When CuCrHfS4 [P2] is calculated with r²SCAN, the spacing between the uppermost valence band and the next one of like spin is 0.05 eV.
We ran HSE on PuTiO3Cl [C2/m] and found that its theoretical smallest direct band-gap energy E_g,dir is 2.54 eV.
We ran r²SCAN on the 119Sn Mössbauer spectrum of La3Fe2Sn4 [C2/m] and found that its mean isomer shift δ with respect to CaSnO3 or SnO2 is 1.89 mm/s.
We ran r²SCAN on MgNbAu2 [P4/mmm] and found that its n(Nb 4d) per atom summed over filled states is 4.4, its band center ε_4d − E_F of occupied Nb states is -2.18 eV, its n(Au 5d) per atom summed over filled states is 9.7 and its band center ε_5d − E_F of occupied Au states is -5.18 eV.
We ran r²SCAN on MgZn2Al [Cmcm] and found that its reflectivity for light of wavelength 450 nm is 80 %, its reflectivity for light of wavelength 550 nm is 76 %, its reflectivity for light of wavelength 633 nm is 71 % and its reflectivity for light of wavelength 650 nm is 72 %.
We ran r²SCAN on ScMnRhPt [F-43m] and found that its atomic volume is 15.8 Å³/atom.
When ScMg2Rh4In [P4/mmm] is calculated with r²SCAN, the reflectivity for light of wavelength 450 nm is 48 %, the reflectivity for light of wavelength 550 nm is 55 %, the reflectivity for light of wavelength 633 nm is 55 % and the reflectivity for light of wavelength 650 nm is 55 %.
When YMo2B6 [Immm] is calculated with r²SCAN, the elastic tensor component C44 is 179 GPa, the elastic tensor component C55 is 185 GPa and the elastic tensor component C66 is 207 GPa.
We ran r²SCAN on LaPd2Ga4 [Pnma] and found that its n(Ga 4s) per atom summed over filled states is 1.1, its band center ε_4s − E_F of occupied Ga states is -6.51 eV, its n(Ga 4p) per atom summed over filled states is 2.0 and its band center ε_4p − E_F of occupied Ga states is -3.34 eV.
When CdTiO3 [Pnma] is calculated with r²SCAN, the first-neighbor distance r(Ti–O) is 1.96 Å and the first-neighbor distance r(Cd–O) is 2.25 Å.
When PdAu7 [Fm-3m] is calculated with r²SCAN (remark: metallic, and in good metals electrons carry most of the heat), the carrier thermal conductivity at room temperature according to the Wiedemann–Franz law is 210 W m-1 K-1, the bulk modulus divided by modulus of rigidity is 6.26, the longitudinal sound velocity is 3.27 km s⁻¹, the shear sound velocity is 1.19 km s⁻¹, the Debye velocity is 1.35 km s⁻¹, the Debye temperature is 155 K and the minimum lattice contribution to the thermal conductivity is 0.47 W m-1 K-1.
When ZnGa2Sn2 [P4/mbm] is calculated with r²SCAN, the n(Zn 3d) per atom summed over filled states is 9.9, the band center ε_3d − E_F of occupied Zn states is -7.60 eV, the n(Ga 4s) per atom summed over filled states is 1.3, the band center ε_4s − E_F of occupied Ga states is -6.17 eV, the n(Ga 4p) per atom summed over filled states is 2.2 and the band center ε_4p − E_F of occupied Ga states is -3.46 eV.